crystal, system, functional, remark, interface distance d from the film's terminal cations to the electrode's first atomic layer [angstrom], buckling of the first electrode layer [angstrom], areal Bader charge density of the nearer half of the electrode [e/nm²], mean O Bader charge (outermost O sites of the film) [e], max. height of film O above the film's terminating cation layer [angstrom]
a shorted capacitor of tetragonal (P4mm) PbZr0.5Ti0.5O3 (001) between O-ended IrO2(101) electrodes, "11 cation planes thick, ending in PbO, ordered alloy, rutile IrO2 strained to fit the film, single domain, at the interface that the polarization points toward", r2SCAN+rVV10, not checked against measurements; the electrode is strained by up to 5.9%; an interface reacted, 1.71, 0.36, -2.90, -1.19, -0.07
short-circuited TiN(111)/Hf0.5Zr0.5O2(001)/TiN(111) capacitor with a polar Pca2_1 film and N-terminated electrodes, "6 cation planes thick, ordered alloy, rock-salt TiN strained to fit the film, abrupt single-domain model, polarization counted from cubic fluorite, at the interface that the polarization points away from", r2SCAN+rVV10, not checked against measurements; an electrode reconstructed, 3.68, 0.27, 2.81, -1.28, 1.39